[detailed balance with unit sticking on optB88-vdW//rev-vdW-DF2] AlH2Cp adsorbed on Al-terminated RuAl(100) (remark: the same calculation in rev-vdW-DF2 missed its lab check on binding energies): log10 of the desorption rate constant in s⁻¹ (200 °C) = -7.6, log10 of the desorption rate constant in s⁻¹ (300 °C) = -3.1, log10 of the desorption rate constant in s⁻¹ (400 °C) = 0.0
[detailed balance with unit sticking on optB88-vdW//rev-vdW-DF2] C₆H₆ adsorbed on the Mo/N-terminated (001) surface of β-Mo₂N (remark: the same calculation in rev-vdW-DF2 missed its lab check on binding energies): log10 of the desorption rate constant in s⁻¹ (200 °C) = -9.5, log10 of the desorption rate constant in s⁻¹ (300 °C) = -4.8, log10 of the desorption rate constant in s⁻¹ (400 °C) = -1.6
[detailed balance with unit sticking on optB88-vdW//rev-vdW-DF2] BH₃ on W(110) (remark: the same calculation in rev-vdW-DF2 missed its lab check on binding energies): log10 of the desorption rate constant in s⁻¹ (200 °C) = -14.3, log10 of the desorption rate constant in s⁻¹ (300 °C) = -8.8, log10 of the desorption rate constant in s⁻¹ (400 °C) = -5.0
[detailed balance with unit sticking on rev-vdW-DF2] SiBr₃CH₃ adsorbate on Mo₃Si(110), Si-terminated (remark: this method missed its lab check on binding energies; an adsorbed state has a lower form, perhaps behind a barrier): log10 of the desorption rate constant in s⁻¹ (200 °C) = 10.5, log10 of the desorption rate constant in s⁻¹ (300 °C) = 11.5, log10 of the desorption rate constant in s⁻¹ (400 °C) = 12.2
[detailed balance with unit sticking on RPBE//rev-vdW-DF2] MoOF₂ on Mo(111) (remark: the same calculation in rev-vdW-DF2 missed its lab check on binding energies): log10 of the desorption rate constant in s⁻¹ (200 °C) = -29.6, log10 of the desorption rate constant in s⁻¹ (300 °C) = -21.2, log10 of the desorption rate constant in s⁻¹ (400 °C) = -15.3
[detailed balance with unit sticking on r²SCAN+rVV10//rev-vdW-DF2] SiF₄ on Si-terminated hexagonal MoSi₂(10-11) (remark: the same calculation in rev-vdW-DF2 missed its lab check on binding energies): log10 of the desorption rate constant in s⁻¹ (200 °C) = 12.6, log10 of the desorption rate constant in s⁻¹ (300 °C) = 12.8, log10 of the desorption rate constant in s⁻¹ (400 °C) = 13.0
[detailed balance with unit sticking on rev-vdW-DF2] TiBr4 adsorbed on Al-terminated γ-TiAl(110) (remark: this method missed its lab check on binding energies): log10 of the desorption rate constant in s⁻¹ (200 °C) = -7.3, log10 of the desorption rate constant in s⁻¹ (300 °C) = -3.0, log10 of the desorption rate constant in s⁻¹ (400 °C) = -0.1
[detailed balance with unit sticking on rev-vdW-DF2] dmbd adsorbed on Ru(0001), dmbd: 2,3-dimethylbutadiene (remark: this method missed its lab check on binding energies): log10 of the desorption rate constant in s⁻¹ (200 °C) = -9.0, log10 of the desorption rate constant in s⁻¹ (300 °C) = -4.2, log10 of the desorption rate constant in s⁻¹ (400 °C) = -0.8